Computed values

BaBiSe₃ in P-1, neutral Se on the Bi site, 30-atom cell, from the pure elements by LDA (remark: doubtful: it includes the strain energy of another functional's geometry) → formation energy 1.9 eV
(010) Ta₄Pd surface in Fmmm, 6.7 Å film by GGA-PBEsol → surface energy 2.5 J/m²
RbTbCdTe₃ in Cmcm by GGA-PBEsol (remark: not the ground state) → calculated widest gap near the Fermi level 0.214 eV, calculated gap between filled and empty levels 0.214 eV
ScZr₄Ni₅Sn₅ in R3m, neutral Zr on the Sn site (site 3 of 5), 45-atom cell, from the pure elements by r2SCAN+rVV10 → formation energy 3.2 eV
(100) Nb₂Fe surface in I4/mmm, 7.8 Å film by N12 (remark: doubtful: it includes the strain energy of another functional's geometry) → surface energy 2.8 J/m²
CrNiMo2B2 in Pnc2 by PET-OMat-S (machine-learned potential) → shear modulus (Hill average) 119.8 GPa, Young's modulus (Hill average) 311.2 GPa, highest zone-centre vibration of the computed cell 622.5 cm⁻¹, energy of mixing from CrMoB and NiMoB in the P4/nbm structure 47.67 meV/atom, Poisson's ratio (Hill average) 0.299, longitudinal speed of sound in a polycrystal 7.061 km/s
A15 Nb₃Te, Y incorporated on the Nb sublattice, 1 in 24 by vdW-DF-cx → density of states within about 0.4 eV of the Fermi level 0.545 states/eV per atom
AgSnCrSe3 in Cmcm, (010) surface, 21.5 Å film by GGA-PBEsol → magnetic moment 0.5 μB per atom
Ni2CuSb in Fm-3m, (110) surface, 8.3 Å film by MS-B86bl → density of states within about 0.2 eV of the Fermi level 0.694 states/eV per atom
(10-10) Mg₂Rh surface in P-62m, 12.9 Å film by GGA-PBEsol → surface energy 1.3 J/m²
A15 Zr3Au in Pm-3n, Pd substituting for Au, 1 in 8 by r²SCAN → lattice constant a 5.505 Å, mean distance from the doped site to its 12 nearest neighbours 3.065 Å, change in volume per atom -0.171 %
InAl4Sb5 in I-4 by HISS+SOC → calculated band gap 1.7 eV
ZrTiGe₂O₈ in Cm, neutral O vacancy defect (site 1 of 8), 36-atom cell by HSE → calculated widest gap near the Fermi level 2.910 eV, calculated gap between filled and empty levels 2.910 eV
AcOBr in P4/nmm by HSE → calculated band gap 5.5 eV
Hg₂ZnS₃ in Cmc2₁ by GGA-PBEsol → volume 23 Å³ per atom
CrPdP in P-62m by PBEsol+DMFT → calculated band gap 0.0 eV
Na₃LiCa₄Tl₄Sn₄ in P-43m by PET-MAD-S 1.6 (machine-learned potential) → formation energy -0.4 eV per atom
SrIrIn2 in Cmcm by LDA → calculated band gap 0.0 eV
BiSb₅Se₆Te₃ in Cm, nanosheet, 2 layers by rMS-RPBEl → electron affinity 4.6 eV
(010) Ti₅As₂S surface in Pbam, 15.1 Å film by GGA-PBEsol → density of states within about 0.2 eV of the Fermi level 0.843 states/eV per atom
(110) AgZn₄ surface in Immm, 9.2 Å film by MGGAC → work function 4.6 eV
Mg2Sc3Cu in P4/mmm, (110) surface, 6.9 Å film by LDA → work function 3.5 eV
Mg4Cu2Zn in R-3m by HSEsol → density of states within about 0.2 eV of the Fermi level 0.251 states/eV per atom
La₃Pd₆Zn₂Al, (10-10)-oriented slab, about 10 Å thick (on the ordered crystal's own axes) by r²SCAN → calculated band gap 0.0 eV